Calculated properties

Formula  Symmetry  Method  Remark  Formation energy [eV per atom]
BeZnSn₂As₄  I4̄2m  rSCAN  doubtful: it includes the strain energy of another functional's geometry  -0.3
BaBiAsO6  P312  LDA  -  -1.8
CaAgAsO₄  I4̄  HSE  -  -1.7
NbRuAl  P6̄m2  PET-OMAD-S (machine-learned potential)  -  -0.3
Cu₂ZnGeSeS₂Te  Cm  SCAN  doubtful: it includes the strain energy of another functional's geometry  -0.4
K₂SnCd₂Te₄  C2/m  HSE  -  -0.7
ordered Mg₀.₅Zn₀.₅Sr  Fm3̄m  WC  -  -0.1
PbCoCu2O4  P4/mmm  HSE  doubtful: the cells may be in different spin or electronic states, so their differences needn't come from the stated change  -0.7